## O_i in amorphous InGaZnO4 with a low mass density of 4.75 g/cm³, at a site where it rests at charge 0 as a peroxide ion, with O bonded to Ga at 1.90 Å, In at 2.28 Å, and O bonded to Zn at 2.15 Å, In at 2.25 Å, In at 2.26 Å, Fermi level at the conduction band minimum, against ½O2
HISS results
remark: a learned potential made the glass; not checked against measurements, and a related check on crystals missed; one site in one model
E_form, charge state 0: 0.79 eV

## alpha-cristobalite SiO2 (101) surface, single silanol coverage 4.9 /nm², reaction O-Ta(NMe2)4* + H → O-Ta(NMe2)3* + HNMe2 (ligand's removal by a hydrogen atom; following O-H* + Ta(NMe2)5 → O-Ta(NMe2)4* + HNMe2; the grafted Ta is bonded to one O of the surface), 1.63 nm² cell
r²SCAN+rVV10 results
ZPE correction to the transition state energy, referenced to the separated reactants: 0.13 eV

## aqueous cleavage of the Hf-O bond of Hf(OH)3-OZr(OH)3 (a cluster model of doped or mixed HfO2) by HF2⁻, 3 further explicit waters, etchant at 1 mol/L, a path on which the metal first binds the new group
PBE0-D3(BJ)/SMD//B3LYP-D4 results
remark: this method missed its lab check; the metal has fewer neighbors than in many solids, so may react far more easily than its film; the metal may hold too few waters; ωB97M-V's barriers on metals are below measured ones; forms with a further bridge, which can be much lower, were left out
ΔG‡ at 25 °C (maximum rise in G from the reactants or any prior minimum): 54.4 kJ/mol
log10 k (Eyring, per bond, k in s⁻¹, 25 °C, 1 M etchant): 3.3

## AlAs in #216, 1/2[1-10](111) slip, in the glide set
LDA on r²SCAN geometries results
remark: not checked against measurements
γ_usf with in-plane atomic positions held fixed and relaxation along the plane normal: 3757 mJ/m²

## 2H-MoTe2 in P63/mmc, C on Te's site, in the growth that favours it most, with chemical potentials relative to the elements of 0 eV for C and -0.27 eV for Te
r²SCAN+rVV10 with HSE06 band edges results
remark: not checked against measurements
ΔEf(q = 0) with the Fermi energy at the VBM: 2.34 eV
ΔEf(q = -1) with the Fermi energy at the VBM: 3.32 eV
midgap formation energy: 2.34 eV

## F_O in amorphous In-Ga-Zn-O (In:Ga:Zn = 2:1:3), at an O site originally bonded to Zn at 1.98 Å, Zn at 2.08 Å, In at 2.17 Å, In at 2.22 Å, Fermi level at the conduction band minimum, against ½F2 and ½O2
r2SCAN results
remark: a learned potential made the glass; not checked against measurements; one site in one model; in a larger cell the conduction band may take its electrons
E_form, charge state -1: 1.17 eV

## the gas-phase dissociative ionization e⁻ + Al(vinyl)3 → Al(vinyl)2⁺ + C2H3 + 2 e⁻
B2GP-PLYP-D3(BJ)//ωB97X-D3(BJ) results
remark: not checked against measurements
thermodynamic threshold (T = 0 K): 10.14 eV

## Al3Sc in #221, missing Sc atom (VSc)
r²SCAN + dilute-defect thermodynamics results
remark: not checked against measurements
effective defect formation energy in the stoichiometric compound at low temperature: 1.24 eV

## added Mo atom in a-Ti42Si8N50, relaxed from the largest voids, mean over sites
RPBE on r²SCAN geometries results
remark: not checked against measurements; a learned potential made the glass
insertion energy relative to bulk Mo: 0.93 eV

## amorphous phase of In-Ga-Zn-O with 4:2:3 cation stoichiometry, O atom (bonded to 2 In and 1 Ga; 3.33 Å from the defect) at an O vacancy (charge 0; the missing O was bonded to 2 In and 2 Ga; nearest metals Ga at 1.5 Å, Ga at 1.9 Å, In at 2.4 Å, In at 2.5 Å and Zn at 3.5 Å)
r2SCAN results
remark: not checked against measurements; a learned potential made the glass; it may ionize in a larger cell; with the core hole its sign may differ
initial-state contribution to the O 1s binding energy shift from the average over O atoms in the defect-free film: -0.29 eV
initial-state contribution to the O 1s binding energy shift, referenced to the same atom with no defect present: 0.15 eV

## Nb4N3 in #139, substitutional W on the Nb site (WNb), the lowest of the inequivalent sites
optB86b-vdW on r²SCAN geometries results
remark: not checked against measurements
E_sol(W), μ_W = E_bulk(W), μ_Nb = E_bulk(Nb): 1.33 eV

## gas-phase dissociation HfEt → Hf + C2H5
CCSD(T)//ωB97X-D3(BJ) results
remark: not checked against measurements; an atom's spin-orbit lowering may be too small
BDE(0 K): 2.74 eV

## diamond (C), As in an interstitial position (As_i), charge +2, 1 unpaired electron, no free-carrier scattering, 1e20 defects/cm³
HSE06 (partly with r²SCAN force constants) + T-matrix and Boltzmann transport results
remark: the same calculation in r2SCAN missed its lab check on dopants that give free carriers; leaves out scattering by the defect's spin or reorientation; from a small supercell, whose images affect the defect strongly
average rate of phonon scattering by defects at 4 THz from bond-stiffness changes alone: 1.0 ns⁻¹
average rate of phonon scattering by defects at 6 THz from bond-stiffness changes alone: 6.6 ns⁻¹
average rate of phonon scattering by defects at 8 THz from bond-stiffness changes alone: 37 ns⁻¹
average rate of phonon scattering by defects at 12 THz from bond-stiffness changes alone: 180 ns⁻¹
average rate of phonon scattering by defects at 16 THz from bond-stiffness changes alone: 200 ns⁻¹
average rate of phonon scattering by defects at 24 THz from bond-stiffness changes alone: 150 ns⁻¹

## solid Co(C5Me5)2, molecular crystal, space group Cmce, 2 formula units per primitive cell
rev-vdW-DF2 results
remark: the crystal has an imaginary mode
density ρ: 1.282 g/cm3
smallest lattice constant: 9.950 Å
intermediate lattice parameter: 11.382 Å
lattice constant along the longest cell axis: 15.068 Å

## interstitial boron just below the silicon-terminated (111) surface of CoSi2, 2.0 B atoms/nm², most stable site up to 2.58 Å deep
rev-vdW-DF2 results
remark: this method missed its lab check on pure metals; the thin clean slab is slightly more stable with its upper planes slid; metastable, as a structure with a displaced host atom lies over 1 eV lower
incorporation energy of B with μ_B = E(BH3) − 3/2 E(H2) (gas-phase molecules, negative when exothermic): 0.93 eV
E − E(B on surface): 0.98 eV

## molybdenum film growth reaction MoO2F2(g) + 3 H2(g) → Mo(s) + 2 H2O(g) + 2 HF(g)
CCSD(T) with measured sublimation enthalpies results
reaction enthalpy at 298 K: -0.88 eV

## reaction Ti(N(CH3)2)2(C2H5)Cl* → Ti(N(CH3)2)2Cl* + C2H5* on Al-terminated Al3Ti(110)
RPBE//rev-vdW-DF2 results
remark: this method puts whole depositions too far uphill
ΔEr (each adsorbed species calculated separately): -0.72 eV

## the gas-phase reaction Al(CH3CH(CH2)CH3)3 → AlH(CH3CH(CH2)CH3)2 + CH3C(CH2)CH3
r²SCAN-D4//PBE0-D3(BJ) results
remark: the same calculation in ωB97M-V missed its lab check
molar enthalpy of reaction at 298 K: 107.5 kJ/mol

## Al2Ti in Cmmm, Ti on Al's site, site of multiplicity 4 and symmetry m2m, with the a axis shorter than b
RPBE + dilute-defect thermodynamics results
remark: not checked against measurements
effective defect formation energy E_f,eff from the local Arrhenius slope of concentration at 300 °C, stoichiometric compound: 1.27 eV
apparent defect formation energy at 300 °C, 0.2 at.% excess Al: 2.34 eV
apparent defect formation energy at 300 °C, 0.2 at.% excess Ti: 0.19 eV

## the gas-phase silylation Hf(N(CH3)2)4 + SiH4 → Hf(N(CH3)2)3(SiH3) + HN(CH3)2
r²SCAN-D4//ωB97X-D3(BJ) results
remark: not checked against measurements
enthalpy change from reactants to products at 298 K: 81.1 kJ/mol

## reaction IrCp(CO)* → Ir(CO)* + (Cp)* on Al/Ir-terminated IrAl(110)
rev-vdW-DF2 results
remark: this method puts whole depositions too far uphill
ΔEr (each adsorbed species calculated separately): 0.52 eV

## gaseous SnH2(py), py: pyridine
PBE0-D3(BJ) results
dipole moment: 6.31 D
energy of the highest-lying occupied molecular orbital: -5.41 eV
calculated frontier orbital energy gap: 3.49 eV
vibrational zero-point energy: 269.5 kJ/mol
entropy at 298 K and standard pressure: 379 J/(mol K)
calculated harmonic wavenumber of the strongest IR absorption band: 1678 cm^-1

## diamond cubic Si in #227, As–vacancy pair (E center) (VSi–AsSi), charge 0, spin 1/2, about Cs symmetry
DD-PBE0 on HSE06 geometries results
net spin magnetization summed over all As sites: 0.01 electrons
net spin magnetization summed over all Si sites: 0.99 electrons

## amorphous Si3N4 with 4.3 NH2 and 4.3 NH per nm², reaction N-H* + SiMe2Cl2 → N-SiMe2Cl* + HCl (SiMe2Cl2 = dichlorodimethylsilane), 1.16 nm² cell, gas at 10 Pa
transition-state theory on r²SCAN+rVV10 results
remark: this method missed its lab check on sticking probabilities; its edge-sharing tetrahedra may be unusually reactive; one patch of a glass that a learned potential made; other bonds change too; the adsorbed by-product has given its proton to another atom; the slab has a lower form
log10(k_−1/s⁻¹) for the reverse step at 250 °C: -0.4

## Al in Fm-3m, under a constant hydrostatic tension of 2 GPa, in tension along [111], other stresses relaxed, stress and strain counted from the hydrostatic state
r2SCAN results
remark: past the first instability in r2SCAN
length of the most stretched Al–Al bond at 17.5% tensile strain: 3.159 Å
length of the most stretched Al–Al bond at 20% tensile strain: 3.207 Å
length of the most stretched Al–Al bond at 22.5% tensile strain: 3.257 Å
length of the most stretched Al–Al bond at 25% tensile strain: 3.306 Å
length of the most stretched Al–Al bond at 27.5% tensile strain: 3.356 Å

## surface reaction C2H5(ads) → C2H4(ads) + H(ads) on Al/Ni-terminated NiAl(110) initially covered with CN at 4.3 per nm², 0.94 nm² cell
rev-vdW-DF2 results
remark: this method missed its lab check on clean surfaces' barriers; the search may have missed a lower arrangement of the layer
ETS − EIS, with the adsorbed reactant as initial state: 0.78 eV
Ea,rev (from separately adsorbed products): 0.65 eV
transition-state energy relative to that on the clean surface, both referenced to the gas phase: -0.12 eV

## an isolated pair of neutral Xe and Pb atoms, lowest electronic state found, positive if the Pb end is positive
scalar-relativistic r²SCAN results
permanent dipole moment (PDM) at R = 2.6 Å: -2.64 D
permanent dipole moment (PDM) at R = 2.8 Å: -2.21 D
permanent dipole moment (PDM) at R = 3 Å: -1.82 D
permanent dipole moment (PDM) at R = 3.25 Å: -1.39 D

## polar orthorhombic (Pca21) ZrO2 with Sm on 18.8% of the cation sites and compensating vacancies on 4.69% of the O sites, stress-free, one quasi-random Zr26Sm6O61 cell, single domain, axis 1 the long one and 3 along the polarization as counted from fluorite
r²SCAN+rVV10 results
remark: not checked against measurements; the polar phase is strongly distorted
C44: 66 GPa
C55: 58 GPa
C66: 70 GPa

## vacuum-separated ZrO2 (011) slab containing 8 cation layers and constructed from the monoclinic structure (space group P21/c), with 4 H2O taken up on each face per 38 Å² cell
r²SCAN+rVV10 results
remark: not checked against measurements
surface excess stress parallel to the cell edge of length 5.13 Å (positive values indicate tension): 0.03 N/m
surface stress f⊥ (perpendicular to the 5.13 Å cell edge, positive for tension): 0.26 N/m
abs. shear surface stress (along the 5.13 Å cell axis): 0.30 N/m

## 4H-SiC in #186, substitutional Sc on the Si site (ScSi), on the 2a site with 4 C neighbours at a mean 1.88 Å
DD-RSH-CAM results
remark: a lower state may be missing; this method missed its lab check on levels
free-to-bound emission linewidth at 300 K (electron capture in charge state 0): 0.47 eV

## wurtzite-type AlN with indium substituted on 4.17% and gadolinium on 4.17% of the cation sites, stress-free, one quasi-random Al44In2Gd2N48 cell
r²SCAN+rVV10 results
mean Born effective charge of Al, ⊥ c: 2.56 e
mean Z*∥(Al), parallel to c: 2.70 e
mean Born effective charge of In, ⊥ c: 2.64 e
mean Z*∥(In), parallel to c: 2.76 e
mean Born effective charge of Gd, ⊥ c: 3.13 e
mean Z*∥(Gd), parallel to c: 3.35 e

## polar orthorhombic HfO2 in #29, missing Hf atom (VHf), net spin 0 μB at charge -2 and 1 μB at charge -3, in a metastable form at charge -2
DD-r²SCAN results
remark: a lower electronic state was found; one charge is never the lowest (negative U); one vibration describes it poorly; from an extrapolated curve; such barriers missed their lab check, and real ones can be far lower
classical electron capture barrier at charge -2 from the configuration coordinate diagram: 0.00 eV